Relaxed structures from a DFT study of the reaction O-SiH2(NHtBu)* + NH2 → O-SiH(NHtBu)* + NH3 (hydrogen abstraction by a radical; following O-H* + SiH2(NHtBu)2 → O-SiH2(NHtBu)* + tBuNH2; the grafted Si is bonded to one O of the surface) on α-cristobalite SiO2(101) with 4.9 single silanols per nm²

They can include metastable forms, forms that only their symmetry keeps from distorting, and reference structures, such as a clean host or a free molecule. Many lattices were held, and may come from another functional. Learned potentials proposed many of the starting structures, and made any amorphous part.

A slab (4 C, 29 H, 2 N, 64 O and 33 Si atoms, net moment 1 μB), relaxed in r2SCAN+rVV10 with the first 40 atoms held:
132
Lattice="12.8567 0 0 -2.0524 12.6918 0 0 0 25" pbc="T T F"
H 7.08 2.814 6
H 3.353 5.987 6
H -0.375 9.16 6
H 8.755 12.333 6
H 1.73 0.184 6.474
H 10.859 3.357 6.474
H 7.132 6.53 6.474
H 3.405 9.703 6.474
O 5.86 1.102 7.332
O 2.133 4.275 7.332
O 11.262 7.448 7.332
O 7.535 10.621 7.332
Si 6.589 2.542 7.355
Si 2.862 5.715 7.355
Si -0.866 8.888 7.355
Si 8.264 12.061 7.355
Si 2.254 0.294 7.843
O 9.266 0.518 7.774
Si 11.383 3.467 7.843
O 5.539 3.691 7.774
Si 7.656 6.64 7.843
O 1.812 6.864 7.774
Si 3.929 9.813 7.843
O 10.942 10.037 7.774
O 0 2.816 7.898
O 9.129 5.989 7.898
O 5.402 9.162 7.898
O 1.675 12.335 7.898
Si 5.232 0.017 8.345
O 2.383 1.84 8.29
Si 1.505 3.19 8.345
O 11.512 5.013 8.29
Si 10.634 6.363 8.345
O 7.785 8.186 8.29
Si 6.907 9.536 8.345
O 4.058 11.358 8.29
O 7.806 2.577 8.414
O 4.078 5.75 8.414
O 0.351 8.923 8.414
O 9.48 12.096 8.414
Si 9.109 1.722 8.85
Si 10.777 11.239 8.845
O 10.41 2.678 8.864
Si 5.376 4.892 8.861
O 6.681 5.846 8.864
Si 1.643 8.065 8.851
O 2.956 9.011 8.868
O -0.773 12.19 8.866
O 5.298 0.643 9.83
O 1.55 3.837 9.82
O 10.695 7.008 9.816
O 6.904 10.104 9.866
O 1.369 7.503 10.338
O 10.533 10.671 10.334
O 8.944 1.155 10.353
O 5.188 4.338 10.371
O 0.138 2.114 11.197
O 9.208 5.333 11.181
Si 10.018 6.734 11.244
O 1.842 11.598 11.195
Si 4.644 0.338 11.27
Si 0.902 3.541 11.261
O 5.516 8.477 11.429
Si 6.318 9.878 11.357
O 3.59 1.519 11.6
O -0.142 4.717 11.623
O 9.01 7.946 11.579
O 5.338 11.113 11.72
Si -1.751 10.848 11.836
Si 9.447 1.385 11.875
Si 5.66 4.501 11.916
O 3.372 6.982 11.931
Si 1.909 7.647 11.855
O -0.284 10.198 11.928
O 10.913 0.759 12.122
O 7.155 3.917 12.116
O 9.563 2.954 12.251
Si 8.697 4.313 12.34
O 2.055 9.192 12.317
Si 1.233 10.591 12.321
O -1.616 12.404 12.252
O 5.791 0.368 12.414
Si 12.471 1.097 12.352
O 2.067 3.54 12.383
O 5.729 6.044 12.39
O 11.164 6.716 12.383
Si 4.844 7.402 12.45
O 7.515 9.891 12.454
Si 3.37 2.645 12.742
O 8.391 0.636 12.835
O 4.649 3.63 12.838
Si -0.377 5.852 12.753
O 0.894 6.846 12.836
Si 8.858 9.043 12.758
O 10.104 10.066 12.833
Si 5.107 12.286 12.806
O -0.143 1.799 13.807
O 8.916 5.045 13.788
O 1.333 11.333 13.755
O 4.671 7.986 13.939
H 0.771 1.761 14.13
O 3.009 1.899 14.148
H 9.821 5.004 14.134
H 3.293 0.975 14.221
O -0.733 5.14 14.177
H 8.717 7.307 14.151
O 8.749 8.274 14.191
H -0.404 4.242 14.306
O 4.971 11.657 14.285
H 1.949 10.873 14.419
H 5.383 8.28 14.569
H 3.498 9.452 14.849
H 0.615 9.058 15.21
H 1.847 7.787 15.283
N 3.064 10.165 15.443
H 7.402 8.929 15.541
Si 4.109 11.53 15.658
N 6.404 8.905 15.782
H 5.341 0.052 15.877
C 1.308 8.534 15.874
C 2.285 9.508 16.529
H 0.723 8.008 16.633
H 0.873 11.154 16.629
H 6.303 9.252 16.739
H 5.068 11.395 16.786
H 3.788 7.992 16.913
C 1.522 10.583 17.298
C 3.217 8.74 17.47
H 2.203 11.281 17.798
H 3.919 9.418 17.966
H 0.901 10.121 18.069
H 2.642 8.225 18.244

A slab (4 C, 29 H, 2 N, 64 O and 33 Si atoms, net moment 1 μB), relaxed in r2SCAN+rVV10 with the first 40 atoms held:
132
Lattice="12.8567 0 0 -2.0524 12.6918 0 0 0 25" pbc="T T F"
H 7.08 2.814 6
H 3.353 5.987 6
H -0.375 9.16 6
H 8.755 12.333 6
H 1.73 0.184 6.474
H 10.859 3.357 6.474
H 7.132 6.53 6.474
H 3.405 9.703 6.474
O 5.86 1.102 7.332
O 2.133 4.275 7.332
O 11.262 7.448 7.332
O 7.535 10.621 7.332
Si 6.589 2.542 7.355
Si 2.862 5.715 7.355
Si -0.866 8.888 7.355
Si 8.264 12.061 7.355
Si 2.254 0.294 7.843
O 9.266 0.518 7.774
Si 11.383 3.467 7.843
O 5.539 3.691 7.774
Si 7.656 6.64 7.843
O 1.812 6.864 7.774
Si 3.929 9.813 7.843
O 10.942 10.037 7.774
O 0 2.816 7.898
O 9.129 5.989 7.898
O 5.402 9.162 7.898
O 1.675 12.335 7.898
Si 5.232 0.017 8.345
O 2.383 1.84 8.29
Si 1.505 3.19 8.345
O 11.512 5.013 8.29
Si 10.634 6.363 8.345
O 7.785 8.186 8.29
Si 6.907 9.536 8.345
O 4.058 11.358 8.29
O 7.806 2.577 8.414
O 4.078 5.75 8.414
O 0.351 8.923 8.414
O 9.48 12.096 8.414
Si 10.777 11.24 8.845
Si 9.109 1.723 8.851
O 10.411 2.677 8.867
Si 5.377 4.893 8.862
O 6.683 5.847 8.867
Si 1.645 8.065 8.852
O 2.956 9.013 8.87
O -0.772 12.189 8.869
O 5.288 0.643 9.831
O 1.546 3.83 9.825
O 10.708 7.003 9.817
O 6.903 10.105 9.87
O 1.38 7.508 10.344
O 10.521 10.677 10.334
O 8.939 1.163 10.359
O 5.189 4.341 10.373
O 0.143 2.106 11.214
O 9.211 5.322 11.175
Si 10.018 6.726 11.236
O 1.838 11.6 11.208
Si 4.636 0.343 11.273
Si 0.899 3.538 11.267
O 5.499 8.474 11.416
Si 6.313 9.866 11.361
O 9.002 7.936 11.547
O 3.585 1.521 11.616
O -0.149 4.714 11.626
O 5.343 11.104 11.744
Si 11.09 10.84 11.837
Si 9.442 1.387 11.883
Si 5.656 4.51 11.92
Si 1.907 7.649 11.867
O -0.297 10.191 11.916
O 3.367 6.985 11.968
O 10.906 0.759 12.13
O 7.151 3.926 12.127
O 9.553 2.952 12.273
Si 8.694 4.317 12.343
O 2.043 9.196 12.333
Si 1.214 10.589 12.32
O -1.634 12.39 12.275
O 5.792 0.376 12.408
Si 12.465 1.091 12.366
O 2.063 3.547 12.391
O 5.727 6.051 12.394
O 11.153 6.712 12.387
Si 4.846 7.414 12.471
O 7.506 9.858 12.468
Si 8.857 9.009 12.749
O 8.393 0.629 12.846
Si 3.367 2.655 12.753
O 4.647 3.639 12.843
Si -0.385 5.85 12.755
O 0.881 6.85 12.839
O 10.093 10.044 12.829
Si 5.1 12.291 12.812
O -0.159 1.794 13.823
O 8.921 5.065 13.783
O 1.282 11.334 13.757
O 4.718 8.01 13.953
H 0.756 1.768 14.144
H 9.827 5.012 14.127
H 8.749 7.235 14.096
H 3.289 0.993 14.237
O 3.011 1.918 14.164
O -0.736 5.133 14.179
O 8.775 8.202 14.16
H -0.422 4.226 14.29
O 4.937 11.682 14.302
H 1.889 10.886 14.422
H 5.453 8.43 14.534
H 3.498 9.469 14.836
H 1.761 7.819 15.219
H 6.538 10.166 15.158
H 0.555 9.117 15.262
H 7.375 8.794 15.434
N 3.048 10.161 15.445
N 6.454 9.219 15.517
Si 4.033 11.578 15.667
H 5.201 0.088 15.774
C 1.267 8.549 15.866
H 6.202 9.286 16.496
C 2.295 9.469 16.525
H 0.707 8.002 16.629
H 3.788 7.915 16.743
H 0.939 11.147 16.775
C 3.255 8.633 17.373
C 1.599 10.52 17.382
H 3.986 9.276 17.874
H 2.326 11.166 17.889
H 2.708 8.075 18.138
H 0.996 10.034 18.153

A slab (4 C, 26 H, 1 N, 64 O and 33 Si atoms, net moment 1 μB), relaxed in r2SCAN+rVV10 with the first 40 atoms held:
128
Lattice="12.8567 0 0 -2.0524 12.6918 0 0 0 25" pbc="T T F"
H 7.08 2.814 6
H 3.353 5.987 6
H -0.375 9.16 6
H 8.755 12.333 6
H 1.73 0.184 6.474
H 10.859 3.357 6.474
H 7.132 6.53 6.474
H 3.405 9.703 6.474
O 5.86 1.102 7.332
O 2.133 4.275 7.332
O 11.262 7.448 7.332
O 7.535 10.621 7.332
Si 6.589 2.542 7.355
Si 2.862 5.715 7.355
Si -0.866 8.888 7.355
Si 8.264 12.061 7.355
Si 2.254 0.295 7.843
O 9.267 0.518 7.774
Si 11.383 3.467 7.843
O 5.539 3.691 7.774
Si 7.656 6.64 7.843
O 1.812 6.864 7.774
Si 3.929 9.813 7.843
O 10.941 10.037 7.774
O 0 2.816 7.898
O 9.129 5.989 7.898
O 5.402 9.162 7.898
O 1.675 12.335 7.898
Si 5.232 0.017 8.345
O 2.383 1.84 8.29
Si 1.505 3.19 8.345
O 11.512 5.013 8.29
Si 10.634 6.363 8.345
O 7.785 8.186 8.29
Si 6.907 9.536 8.345
O 4.058 11.358 8.29
O 7.806 2.577 8.414
O 4.078 5.75 8.414
O 0.351 8.923 8.414
O 9.481 12.096 8.414
Si 9.097 1.717 8.856
O 10.407 2.666 8.867
Si 5.379 4.889 8.856
O 6.679 5.85 8.865
Si 1.655 8.07 8.851
O 2.954 9.028 8.867
Si 10.783 11.24 8.859
O -0.77 12.192 8.864
O 5.316 0.695 9.786
O 1.501 3.793 9.849
O 10.656 6.997 9.829
O 6.89 10.186 9.825
O 8.829 1.144 10.345
O 5.185 4.303 10.348
O 1.485 7.544 10.372
O 10.633 10.68 10.373
Si 4.576 0.532 11.184
O 1.689 11.818 11.194
O -0.016 2.227 11.338
Si 0.846 3.595 11.317
O 9.195 5.34 11.254
Si 9.98 6.758 11.273
O 5.466 8.539 11.294
Si 6.241 9.962 11.282
O 3.578 1.763 11.404
O -0.079 4.882 11.644
O 8.965 7.979 11.587
O 5.201 11.155 11.63
Si 9.335 1.334 11.874
Si 5.647 4.515 11.889
Si 1.935 7.788 11.908
Si 11.037 10.936 11.925
O 10.791 0.674 12.02
O 7.125 3.924 12.14
O 5.744 6.088 12.234
O 3.388 7.179 12.224
O -0.315 10.385 12.248
O 5.717 0.531 12.319
O 9.484 2.896 12.255
O 2.064 9.385 12.25
Si 1.234 10.748 12.3
O -1.727 12.495 12.302
Si 12.282 1.152 12.431
Si 8.675 4.287 12.384
O 11.13 6.792 12.41
Si 4.96 7.479 12.416
O 7.429 9.992 12.378
O 2.005 3.556 12.457
Si 3.354 2.703 12.715
Si 8.732 9.102 12.736
Si 4.94 12.315 12.731
O 4.6 3.734 12.847
Si -0.37 5.991 12.79
O 10.015 10.086 12.845
O 8.291 0.566 12.863
O 0.847 7.07 12.855
O 8.904 4.962 13.849
O 1.706 11.549 13.773
O 3.24 1.616 13.948
O 12.247 1.771 13.916
O 5.222 8.085 13.905
H 1.399 12.523 13.851
O 8.352 8.373 14.144
O 4.471 11.612 14.123
H 9.788 4.855 14.23
O -0.677 5.327 14.236
H 6.149 8.194 14.174
H 8.738 7.506 14.316
H 0.212 1.826 14.46
H -0.102 4.617 14.561
H 2.564 1.838 14.664
H 0.504 8.89 14.851
Si 3.098 11.242 14.902
H 3.829 9.06 14.956
H 2.264 7.092 15.098
N 3.082 9.639 15.335
C 0.71 9.216 15.874
H 2.728 12.24 15.906
H 0.475 10.283 15.959
C 2.446 7.432 16.121
C 2.162 8.925 16.258
H 3.485 7.209 16.381
H 0.029 8.681 16.541
H 1.796 6.861 16.788
C 2.42 9.377 17.697
H 2.221 10.446 17.815
H 3.459 9.188 17.976
H 1.771 8.837 18.392

A slab (4 C, 26 H, 1 N, 64 O and 33 Si atoms, net moment 1 μB), relaxed in r2SCAN+rVV10 with the first 40 atoms held:
128
Lattice="12.8567 0 0 -2.0524 12.6918 0 0 0 25" pbc="T T F"
H 7.08 2.814 6
H 3.353 5.987 6
H -0.375 9.16 6
H 8.755 12.333 6
H 1.73 0.184 6.474
H 10.859 3.357 6.474
H 7.132 6.53 6.474
H 3.405 9.703 6.474
O 5.86 1.102 7.332
O 2.133 4.275 7.332
O 11.262 7.448 7.332
O 7.535 10.621 7.332
Si 6.589 2.542 7.355
Si 2.862 5.715 7.355
Si -0.866 8.888 7.355
Si 8.264 12.061 7.355
Si 2.254 0.295 7.843
O 9.267 0.518 7.774
Si 11.383 3.467 7.843
O 5.539 3.691 7.774
Si 7.656 6.64 7.843
O 1.812 6.864 7.774
Si 3.929 9.813 7.843
O 10.941 10.037 7.774
O 0 2.816 7.898
O 9.129 5.989 7.898
O 5.402 9.162 7.898
O 1.675 12.335 7.898
Si 5.232 0.017 8.345
O 2.383 1.84 8.29
Si 1.505 3.19 8.345
O 11.512 5.013 8.29
Si 10.634 6.363 8.345
O 7.785 8.186 8.29
Si 6.907 9.536 8.345
O 4.058 11.358 8.29
O 7.806 2.577 8.414
O 4.078 5.75 8.414
O 0.351 8.923 8.414
O 9.481 12.096 8.414
Si 5.379 4.892 8.849
Si 1.653 8.064 8.848
Si 9.104 1.718 8.859
O 10.408 2.674 8.866
O 6.679 5.85 8.866
O 2.952 9.025 8.867
Si 10.787 11.238 8.859
O -0.775 12.202 8.864
O 5.216 0.712 9.794
O 1.518 3.837 9.823
O 10.646 7.01 9.823
O 6.89 10.181 9.825
O 5.193 4.299 10.34
O 1.477 7.457 10.335
O 8.908 1.156 10.365
O 10.66 10.662 10.369
Si 4.535 0.516 11.234
O 0 2.228 11.24
O 9.137 5.4 11.247
O 1.712 11.781 11.247
Si 0.807 3.632 11.252
Si 9.946 6.806 11.258
O 5.409 8.613 11.332
Si 6.223 10.013 11.284
O 3.509 1.718 11.567
O -0.201 4.857 11.553
O 8.953 8.041 11.566
O 5.226 11.249 11.587
Si 9.356 1.394 11.908
Si 5.643 4.566 11.873
Si 1.92 7.716 11.871
Si 11.088 10.921 11.917
O 10.823 0.787 12.186
O 9.481 2.969 12.247
O 7.102 3.951 12.178
O 5.77 6.143 12.175
O 3.378 7.11 12.198
O 2.041 9.297 12.158
O -1.703 12.501 12.239
O 5.728 0.6 12.317
O -0.29 10.375 12.285
Si 12.371 1.179 12.386
O 1.946 3.661 12.405
Si 8.649 4.345 12.387
O 11.095 6.82 12.399
Si 4.929 7.5 12.414
O 7.416 10.042 12.378
Si 1.289 10.703 12.388
Si 3.292 2.827 12.734
Si -0.429 5.96 12.722
Si 8.723 9.156 12.726
Si 4.945 12.369 12.728
O 4.561 3.825 12.823
O 0.834 6.965 12.808
O 10.014 10.13 12.838
O 8.295 0.634 12.872
O -0.229 1.859 13.846
O 1.783 11.324 13.801
O 8.897 5.021 13.85
O 5.172 8.051 13.925
O -0.758 5.216 14.134
O 8.352 8.419 14.131
O 4.499 11.64 14.097
H 0.678 1.795 14.18
O 2.958 2.119 14.162
H 9.811 4.988 14.17
H 6.097 8.194 14.179
H -0.363 4.348 14.285
H 8.736 7.549 14.296
H 3.569 1.467 14.521
H -0.686 12.137 14.836
H 0.987 8.669 14.948
Si 3.066 11.353 14.855
H 2.277 7.483 15.204
H 4.033 9.32 15.316
C 1.587 8.164 15.711
N 3.309 9.921 15.701
H 2.738 12.521 15.699
H 0.912 7.564 16.33
H 0.79 10.69 16.43
C 2.36 9.183 16.55
H 3.875 7.769 17.181
C 1.388 10.171 17.189
C 3.158 8.461 17.635
H 0.691 9.643 17.845
H 1.922 10.918 17.783
H 3.713 9.178 18.244
H 2.496 7.882 18.285

A slab (4 C, 26 H, 1 N, 64 O and 33 Si atoms, net moment 1 μB), relaxed in r2SCAN+rVV10 with the first 40 atoms held:
128
Lattice="12.8567 0 0 -2.0524 12.6918 0 0 0 25" pbc="T T F"
H 7.08 2.814 6
H 3.353 5.987 6
H -0.375 9.16 6
H 8.755 12.333 6
H 1.73 0.184 6.474
H 10.859 3.357 6.474
H 7.132 6.53 6.474
H 3.405 9.703 6.474
O 5.86 1.102 7.332
O 2.133 4.275 7.332
O 11.262 7.448 7.332
O 7.535 10.621 7.332
Si 6.589 2.542 7.355
Si 2.862 5.715 7.355
Si -0.866 8.888 7.355
Si 8.264 12.061 7.355
Si 2.254 0.295 7.843
O 9.267 0.518 7.774
Si 11.383 3.467 7.843
O 5.539 3.691 7.774
Si 7.656 6.64 7.843
O 1.812 6.864 7.774
Si 3.929 9.813 7.843
O 10.941 10.037 7.774
O 0 2.816 7.898
O 9.129 5.989 7.898
O 5.402 9.162 7.898
O 1.675 12.335 7.898
Si 5.232 0.017 8.345
O 2.383 1.84 8.29
Si 1.505 3.19 8.345
O 11.512 5.013 8.29
Si 10.634 6.363 8.345
O 7.785 8.186 8.29
Si 6.907 9.536 8.345
O 4.058 11.358 8.29
O 7.806 2.577 8.414
O 4.078 5.75 8.414
O 0.351 8.923 8.414
O 9.481 12.096 8.414
Si 9.097 1.716 8.856
O 10.407 2.666 8.867
Si 5.379 4.889 8.855
O 6.678 5.85 8.865
Si 1.655 8.07 8.851
O 2.954 9.028 8.867
Si 10.783 11.24 8.859
O -0.77 12.193 8.865
O 5.315 0.697 9.785
O 1.507 3.794 9.849
O 10.655 6.995 9.83
O 6.889 10.187 9.824
O 8.83 1.145 10.345
O 5.185 4.3 10.347
O 1.485 7.54 10.371
O 10.63 10.676 10.372
Si 4.576 0.536 11.184
O 1.687 11.823 11.195
O -0.02 2.229 11.325
Si 0.847 3.595 11.314
O 9.19 5.344 11.256
Si 9.978 6.76 11.274
O 5.461 8.546 11.294
Si 6.24 9.967 11.282
O 3.579 1.769 11.402
O -0.078 4.883 11.64
O 8.966 7.984 11.589
O 5.201 11.161 11.63
Si 9.334 1.337 11.875
Si 5.645 4.518 11.887
Si 1.934 7.789 11.907
Si 11.037 10.936 11.923
O 10.79 0.678 12.023
O 7.12 3.924 12.143
O 5.745 6.093 12.224
O 3.387 7.181 12.228
O 2.063 9.387 12.244
O -0.316 10.385 12.246
O 5.716 0.537 12.319
O 9.482 2.9 12.254
Si 1.233 10.749 12.298
O -1.727 12.498 12.29
Si 12.285 1.155 12.422
Si 8.671 4.29 12.386
O 11.128 6.79 12.411
Si 4.96 7.482 12.414
O 7.428 9.997 12.377
O 1.998 3.551 12.462
Si 3.354 2.705 12.715
Si 8.731 9.108 12.737
Si 4.939 12.321 12.732
O 4.593 3.745 12.847
Si -0.371 5.99 12.786
O 10.015 10.091 12.848
O 8.29 0.571 12.865
O 0.845 7.07 12.854
O 1.706 11.546 13.773
O 3.252 1.618 13.948
O 12.267 1.785 13.904
O 8.9 4.963 13.852
O 5.229 8.082 13.905
H 1.397 12.519 13.854
O 8.348 8.379 14.144
O 4.469 11.619 14.125
H 9.785 4.859 14.23
O -0.676 5.32 14.23
H 6.156 8.191 14.17
H 8.737 7.514 14.32
H 0.232 1.795 14.452
H -0.116 4.59 14.538
H 2.578 1.825 14.669
H 0.491 8.905 14.888
H 3.844 9.061 14.944
Si 3.097 11.237 14.9
H 2.232 7.095 15.055
N 3.089 9.631 15.32
C 0.727 9.217 15.91
H 2.724 12.226 15.913
H 0.503 10.286 16.009
C 2.45 7.414 16.077
H 3.495 7.176 16.3
C 2.185 8.907 16.252
H 0.059 8.682 16.589
H 1.817 6.837 16.755
C 2.486 9.326 17.693
H 2.304 10.395 17.836
H 3.53 9.12 17.939
H 1.849 8.78 18.394

A slab (4 C, 26 H, 1 N, 64 O and 33 Si atoms, net moment 1 μB), relaxed in r2SCAN+rVV10 with the first 40 atoms held:
128
Lattice="12.8567 0 0 -2.0524 12.6918 0 0 0 25" pbc="T T F"
H 7.08 2.814 6
H 3.353 5.987 6
H -0.375 9.16 6
H 8.755 12.333 6
H 1.73 0.184 6.474
H 10.859 3.357 6.474
H 7.132 6.53 6.474
H 3.405 9.703 6.474
O 5.86 1.102 7.332
O 2.133 4.275 7.332
O 11.262 7.448 7.332
O 7.535 10.621 7.332
Si 6.589 2.542 7.355
Si 2.862 5.715 7.355
Si -0.866 8.888 7.355
Si 8.264 12.061 7.355
Si 2.254 0.294 7.843
O 9.266 0.518 7.774
Si 11.383 3.467 7.843
O 5.539 3.691 7.774
Si 7.656 6.64 7.843
O 1.812 6.864 7.774
Si 3.929 9.813 7.843
O 10.942 10.037 7.774
O 0 2.816 7.898
O 9.129 5.989 7.898
O 5.402 9.162 7.898
O 1.675 12.335 7.898
Si 5.232 0.017 8.345
O 2.383 1.84 8.29
Si 1.505 3.19 8.345
O 11.512 5.013 8.29
Si 10.634 6.363 8.345
O 7.785 8.186 8.29
Si 6.907 9.536 8.345
O 4.058 11.358 8.29
O 7.806 2.577 8.414
O 4.078 5.75 8.414
O 0.351 8.923 8.414
O 9.48 12.096 8.414
Si 9.109 1.722 8.848
O 10.409 2.679 8.865
Si 5.378 4.891 8.854
O 6.679 5.849 8.866
Si 1.65 8.066 8.854
O 2.956 9.018 8.868
Si 10.776 11.238 8.853
O -0.773 12.189 8.868
O 5.271 0.632 9.837
O 1.541 3.833 9.822
O 10.671 7.012 9.82
O 6.902 10.16 9.836
O 8.94 1.155 10.349
O 10.532 10.672 10.345
O 5.186 4.309 10.351
O 1.441 7.5 10.353
O 0.127 2.122 11.219
O 9.174 5.353 11.194
O 1.76 11.652 11.246
Si 4.603 0.373 11.28
Si 0.88 3.556 11.262
Si 9.984 6.755 11.25
O 5.468 8.529 11.321
Si 6.266 9.941 11.301
O 3.581 1.586 11.596
O -0.164 4.741 11.6
O 8.974 7.965 11.589
O 5.276 11.165 11.655
Si 9.429 1.398 11.874
Si 5.661 4.51 11.888
Si 1.91 7.683 11.892
Si 11.056 10.842 11.868
O -0.331 10.201 12.002
O 10.89 0.77 12.137
O 7.141 3.912 12.128
O 3.381 7.06 12.116
O 9.554 2.967 12.238
Si 8.682 4.321 12.349
O 5.764 6.077 12.267
O 2.029 9.236 12.324
O -1.662 12.4 12.282
O 5.75 0.402 12.426
Si 12.447 1.107 12.373
O 2.039 3.584 12.391
O 11.136 6.733 12.388
Si 4.918 7.446 12.4
O 7.451 9.957 12.401
Si 1.186 10.621 12.368
Si 3.353 2.705 12.746
Si -0.4 5.868 12.741
O 8.358 0.658 12.823
O 4.623 3.706 12.836
O 0.866 6.871 12.828
Si 8.754 9.07 12.756
O 10.035 10.054 12.848
Si 5.072 12.311 12.783
O -0.167 1.816 13.823
O 8.905 5.03 13.804
O 1.315 11.327 13.818
O 5.046 8.056 13.907
H 9.809 4.983 14.149
H 0.744 1.774 14.153
O 3.002 1.968 14.157
O -0.738 5.142 14.161
H 8.685 7.403 14.248
H 5.944 8.229 14.225
O 8.412 8.325 14.162
O 4.955 11.636 14.237
H 3.343 1.071 14.277
H -0.417 4.239 14.275
H 1.948 10.867 14.45
H 3.599 9.428 14.825
H 1.93 7.722 15.253
H 0.696 8.995 15.3
N 3.146 10.108 15.442
Si 4.188 11.488 15.673
H 5.394 0.007 15.916
C 1.427 8.447 15.901
C 2.441 9.394 16.539
H 0.888 7.89 16.671
H 3.963 7.864 16.747
H 1.035 11.027 16.803
C 3.442 8.594 17.374
C 1.725 10.428 17.403
H 4.188 9.257 17.821
H 2.437 11.103 17.892
H 2.932 8.054 18.176
H 1.153 9.93 18.188
